the second transition state in the aqueous cleavage of the Si-N bond of SiF3-NHSiH3 (a cluster model of silicon nitride) by water, 2 further explicit waters, in pure water, associative path; at this point: Si-O forms / ωB97M-V/SMD//B3LYP-D4 / bond order (Wiberg) of the Si–N linkage to the departing fragment 0.76 / IAO-derived charge of the silicon center 1.96 e / intrinsic atomic orbital (IAO) charge of the departing nitrogen -1.19 e / WBI(Si–O, forming) 0.11
first intermediate in the aqueous cleavage of the Si-N bond of Si(OH)3-NHSi(OH)3 (a cluster model of silicon nitride) by HF2⁻ with NH4⁺, 3 further explicit waters, etchant at 1 mol/L, its parts already together, associative path; at this point: adduct / ωB97M-V/SMD//B3LYP-D4 / bond order (Wiberg) of the Si–N linkage to the departing fragment 0.73 / IAO-derived charge of the silicon center 1.87 e / intrinsic atomic orbital (IAO) charge of the departing nitrogen -1.22 e / bond order (Wiberg) of the new Si–F linkage 0.49
fourth transition state in the aqueous cleavage of the Si-N bond of SiF₃-N(SiH₃)₂ (a cluster model of silicon nitride) by HF, 4 further explicit waters, etchant at 1 mol/L, associative path; at this point: Si-N breaks / ωB97M-V/SMD//B3LYP-D4 / bond order (Wiberg) of the Si–N linkage to the departing fragment 0.04 / IAO-derived charge of the silicon center 2.06 e / intrinsic atomic orbital (IAO) charge of the departing nitrogen -1.18 e
second transition state in the aqueous cleavage of the Si-N bond of Si(SiH3)2(NH2)-NHSiH3 (a cluster model of silicon-rich nitride) by F⁻, 3 further explicit waters, etchant at 1 mol/L, associative path; at this point: H transfer / ωB97M-V/SMD//B3LYP-D4 / bond order (Wiberg) of the Si–N linkage to the departing fragment 0.47 / IAO-derived charge of the silicon center 1.04 e / intrinsic atomic orbital (IAO) charge of the departing nitrogen -1.04 e
second transition state for cleavage of the Si-N bond in the silicon nitride cluster model SiF₃-NHSiH₃ by aqueous OH⁻, 1 further explicit water, etchant at 1 mol/L, associative path; at this point: Si-N breaks and 2 H transfers / ωB97M-V/SMD//B3LYP-D4 / bond order (Wiberg) of the Si–N linkage to the departing fragment 0.49 / IAO-derived charge of the silicon center 1.98 e / intrinsic atomic orbital (IAO) charge of the departing nitrogen -1.03 e
the first intermediate in the aqueous cleavage of the Si-N bond of SiF3-N(SiH3)2 (a cluster model of silicon nitride) by HF, 4 further explicit waters, etchant at 1 mol/L, associative path; at this point: adduct / ωB97M-V/SMD//B3LYP-D4 / bond order (Wiberg) of the Si–N linkage to the departing fragment 0.76 / IAO-derived charge of the silicon center 1.99 e / intrinsic atomic orbital (IAO) charge of the departing nitrogen -1.33 e
second intermediate in the aqueous cleavage of the Si-N bond of Si(NH2)(OH)2-N(SiH3)2 (a cluster model of silicon nitride) by two HF, 3 further explicit waters, etchant at 1 mol/L, its parts already together, associative path; at this point: adduct / ωB97M-V/SMD//B3LYP-D4 / bond order (Wiberg) of the Si–N linkage to the departing fragment 0.58 / IAO-derived charge of the silicon center 1.84 e / intrinsic atomic orbital (IAO) charge of the departing nitrogen -1.33 e
aqueous-phase TS2 for Si-N bond dissociation of the silicon nitride cluster SiH(OH)₂-NHSiH₃ by HF₂⁻ accompanied by NH₄⁺, 3 further explicit waters, etchant at 1 mol/L, its parts already together, associative path; at this point: H transfer / ωB97M-V/SMD//B3LYP-D4 / bond order (Wiberg) of the Si–N linkage to the departing fragment 0.60 / IAO-derived charge of the silicon center 1.62 e / intrinsic atomic orbital (IAO) charge of the departing nitrogen -1.08 e
2nd intermediate of water cleaving the Si–N bond of SiF₃–NHSiH₃ (cluster model, silicon nitride) in aqueous solution, 6 further explicit waters, in pure water, associative path; at this point: adduct / ωB97M-V/SMD//B3LYP-D4 / bond order (Wiberg) of the Si–N linkage to the departing fragment 0.45 / IAO-derived charge of the silicon center 2.00 e / intrinsic atomic orbital (IAO) charge of the departing nitrogen -0.95 e / bond order (Wiberg) of the new Si–O linkage 0.74
the third intermediate in the aqueous cleavage of the Si-N bond of Si(OSiH3)2(NH2)-NHSiH3 (a cluster model of silicon oxynitride) by H2F3⁻, 3 further explicit waters, etchant at 1 mol/L, associative path; at this point: adduct / ωB97M-V/SMD//B3LYP-D4 / bond order (Wiberg) of the Si–N linkage to the departing fragment 0.43 / IAO-derived charge of the silicon center 1.85 e / intrinsic atomic orbital (IAO) charge of the departing nitrogen -0.94 e
TS3 for Si–N bond cleavage in SiF₃-N(CH₃)₂ (SiCN cluster model) by aqueous HF₂⁻, 3 further explicit waters, etchant at 1 mol/L, associative path; at this point: Si-F forms / ωB97M-V/SMD//B3LYP-D4 / bond order (Wiberg) of the Si–N linkage to the departing fragment 0.46 / IAO-derived charge of the silicon center 2.03 e / intrinsic atomic orbital (IAO) charge of the departing nitrogen -0.49 e / WBI(Si–F, forming) 0.05
first saddle point for aqueous HF/H₃PO₄ cleavage of the Si-N bond of Si(NH₂)(OH)₂-NH₂, a cluster model of SiN_x, with HF as the etchant, 3 further explicit waters, etchant at 1 mol/L, its parts already together, associative path; at this point: Si-O forms / ωB97M-V/SMD//B3LYP-D4 / bond order (Wiberg) of the Si–N linkage to the departing fragment 0.56 / IAO-derived charge of the silicon center 1.88 e / intrinsic atomic orbital (IAO) charge of the departing nitrogen -0.79 e / WBI(Si–O, forming) 0.11
first transition state in the aqueous cleavage of the Si-N bond of SiCl(OH)2-NHSiH3 (a cluster model of nitride with leftover Cl) by H2F3⁻, 3 further explicit waters, etchant at 1 mol/L, associative path; at this point: Si-F forms and H transfer / ωB97M-V/SMD//B3LYP-D4 / bond order (Wiberg) of the Si–N linkage to the departing fragment 0.81 / IAO-derived charge of the silicon center 1.73 e / intrinsic atomic orbital (IAO) charge of the departing nitrogen -1.19 e / WBI(Si–F, forming) 0.16
first transition state for Si-N bond cleavage in the silicon nitride cluster model SiF₃-NHSiH₃ by HF in water, 6 further explicit waters, etchant at 1 mol/L, associative path; at this point: Si-F forms and H transfer / ωB97M-V/SMD//B3LYP-D4 / bond order (Wiberg) of the Si–N linkage to the departing fragment 0.84 / IAO-derived charge of the silicon center 2.06 e / intrinsic atomic orbital (IAO) charge of the departing nitrogen -1.22 e / WBI(Si–F, forming) 0.04
first transition state in the aqueous cleavage of the Si-N bond of SiCl(OH)2-NHSiH3 (a cluster model of nitride with leftover Cl) by HO2⁻ (keeping its O-O bond), 3 further explicit waters, etchant at 1 mol/L, associative path; at this point: Si-O forms / ωB97M-V/SMD//B3LYP-D4 / bond order (Wiberg) of the Si–N linkage to the departing fragment 0.77 / IAO-derived charge of the silicon center 1.71 e / intrinsic atomic orbital (IAO) charge of the departing nitrogen -1.20 e / WBI(Si–O, forming) 0.13
second transition state of the wet acid etch step breaking the Si-N bond of the silicon nitride cluster Si(OH)₃-NHSi(NH₂)₃ with H₃O⁺ in water, 3 further explicit waters, etchant at 1 mol/L, associative path; at this point: H transfer / ωB97M-V/SMD//B3LYP-D4 / bond order (Wiberg) of the Si–N linkage to the departing fragment 0.41 / IAO-derived charge of the silicon center 1.86 e / intrinsic atomic orbital (IAO) charge of the departing nitrogen -0.95 e
first intermediate in the aqueous cleavage of the Si-N bond of Si(OSiH3)(NH2)2-NHSiH3 (a cluster model of silicon oxynitride) by F⁻ with NH4⁺, 3 further explicit waters, etchant at 1 mol/L, its parts already together, associative path; at this point: adduct / ωB97M-V/SMD//B3LYP-D4 / bond order (Wiberg) of the Si–N linkage to the departing fragment 0.74 / IAO-derived charge of the silicon center 1.78 e / intrinsic atomic orbital (IAO) charge of the departing nitrogen -1.18 e / bond order (Wiberg) of the new Si–F linkage 0.42
fifth intermediate in the aqueous cleavage of the Si-N bond of Si(NH2)2(OH)-N(SiH3)2 (a cluster model of silicon nitride) by two HF, 3 further explicit waters, etchant at 1 mol/L, its parts already together, associative path; at this point: adduct / ωB97M-V/SMD//B3LYP-D4 / bond order (Wiberg) of the Si–N linkage to the departing fragment 0.37 / IAO-derived charge of the silicon center 1.83 e / intrinsic atomic orbital (IAO) charge of the departing nitrogen -1.08 e
the third intermediate in the aqueous cleavage of the Si-N bond of SiCl(OH)2-NHSiH3 (a cluster model of nitride with leftover Cl) by HO2⁻ (keeping its O-O bond), 3 further explicit waters, etchant at 1 mol/L, associative path; at this point: adduct / ωB97M-V/SMD//B3LYP-D4 / bond order (Wiberg) of the Si–N linkage to the departing fragment 0.43 / IAO-derived charge of the silicon center 1.72 e / intrinsic atomic orbital (IAO) charge of the departing nitrogen -0.93 e
first saddle point for aqueous HF/H₃PO₄ cleavage of the Si-N bond of Si(OH)₂F-NHSiH₃, a cluster model of SiN_x, with HF as the etchant, 3 further explicit waters, etchant at 1 mol/L, its parts already together, associative path; at this point: Si-O forms / ωB97M-V/SMD//B3LYP-D4 / bond order (Wiberg) of the Si–N linkage to the departing fragment 0.56 / IAO-derived charge of the silicon center 1.94 e / intrinsic atomic orbital (IAO) charge of the departing nitrogen -0.94 e / WBI(Si–O, forming) 0.16
the second transition state in the aqueous cleavage of the Si-N bond of Si(OH)F2-NHSiH3 (a cluster model of silicon nitride) by HO2⁻ (keeping its O-O bond), 3 further explicit waters, etchant at 1 mol/L, associative path; at this point: H transfer / ωB97M-V/SMD//B3LYP-D4 / bond order (Wiberg) of the Si–N linkage to the departing fragment 0.52 / IAO-derived charge of the silicon center 1.92 e / intrinsic atomic orbital (IAO) charge of the departing nitrogen -1.08 e
first transition state for Si-N bond cleavage in the silicon nitride cluster model SiF₃-NHSiH₃ by H₃PO₄ in water, 4 further explicit waters, etchant at 1 mol/L, associative path; at this point: Si-O forms / ωB97M-V/SMD//B3LYP-D4 / bond order (Wiberg) of the Si–N linkage to the departing fragment 0.86 / IAO-derived charge of the silicon center 2.04 e / intrinsic atomic orbital (IAO) charge of the departing nitrogen -1.20 e / WBI(Si–O, forming) 0.10
the third transition state in the aqueous cleavage of the Si-N bond of SiF3-NHSi(OH)3 (a cluster model of silicon nitride) by F⁻, 3 further explicit waters, etchant at 1 mol/L, associative path; at this point: 2 H transfers / ωB97M-V/SMD//B3LYP-D4 / bond order (Wiberg) of the Si–N linkage to the departing fragment 0.52 / IAO-derived charge of the silicon center 1.96 e / intrinsic atomic orbital (IAO) charge of the departing nitrogen -1.09 e
sixth transition state in the aqueous cleavage of the Si-N bond of Si(NH2)2(OH)-NHSiH3 (a cluster model of silicon nitride) by HF with acetic acid, 3 further explicit waters, etchant at 1 mol/L, its parts already together, associative path; at this point: Si-N breaks / ωB97M-V/SMD//B3LYP-D4 / bond order (Wiberg) of the Si–N linkage to the departing fragment 0.13 / IAO-derived charge of the silicon center 1.86 e / intrinsic atomic orbital (IAO) charge of the departing nitrogen -1.00 e